{"formula": "bare TiO2 anatase (101) surface", "case": "C atom (bonded to 3 F and C; one of 2 alike) of intact adsorbed hexafluoroacetylacetone (enol), coverage 0.86 per nm²", "xc": "r2SCAN+rVV10", "remark": "at best metastable, as a reacted form is lower", "minimum C–F bond length [Å]": 1.32, "longest C–F bond length [Å]": 1.39, "C–C bond length [Å]": 1.51, "vertical position with respect to the top non-H surface atom prior to adsorption [Å]": 2.4}